DFT results

Cl1 Fe1 O7 Te3 (space group P2_1/c)
functional: derived from the RPA on the spins' coupling (on r2SCAN+U's orbitals)
lead of the best antiparallel order over parallel spins by the RPA: 19 meV per magnetic atom

Na1 O7 V3 (space group Pnma)
functional: DFT-r2SCAN
remark: the magnetic order is undecided
largest atomic moment: 0.61 μB
magnetisation: 0.17 T

CdZnSi2As4 (space group I-4)
functional: DFT-HSE06
magnetic moment: 0.0 μB/atom

Ca2 P2 S6 (space group P2_1/c)
functional: DFT-r2SCAN
volume: 22 Å³/atom

Hf1 O4 W1 (space group P-1)
functional: DFT-r2SCAN
volume: 12 Å³/atom

gamma-CuI (space group F-43m), (100) surface
functional: DFT-r2SCAN
surface energy: 0.1 J/m2

H2 Mg1 Sc2 (space group I4/mmm)
functional: DFT-r2SCAN
density: 2.64 g/cm³
energy above competing phases: -10 meV/atom
cohesive energy: 3.36 eV/atom
states at Fermi level: 0.33 per eV per atom

Al2 Ge1 S1 (space group I-42d)
functional: DFT-r2SCAN
formation energy: -0.5 eV/atom